- Zn2TeS (space group Cm): the Bethe-Salpeter equation for an X-ray absorption spectrum (on r2SCAN's bands) S K-edge XANES first-peak cross section (BSE) 0.29 Mb
- BeCdSn2As4 (001) (space group I-42m): r2SCAN+rVV10 γ_surf 0.87 J m-2